Computed values

rock-salt samarium(II) telluride [Fm-3m], explicit 4f valence electrons; r2SCANh; spin magnetic moment of Sm: 5.91 μ_B
NaCl-type samarium(II) sulfide, explicit 4f valence electrons; DFT-PBE; spin magnetic moment of Sm: 5.62 μ_B